- monoclinic Sr2CeHfAs4 [P2/m]: r²SCAN+rVV10 electrons per atom (filled shells, Ce 5d) 2.3, electrons per atom (filled shells, Ce 4f) 1.0, band centre from the valence band top (filled shells, Ce 4f) -0.76 eV, electrons per atom (filled shells, Hf 5d) 2.7, electrons per atom (filled shells, As 4s) 1.6, band centre from the valence band top (filled shells, As 4s) -9.88 eV